Simulation summary

rMS-RPBEl run on Ge1 Ir2 Si5 Sr2 (#38) (remark: doubtful: it includes the strain energy of another functional's geometry) finished: energy of mixing from SrIrGe3 and SrIrSi3 in the I4mm structure = -4.657 meV/atom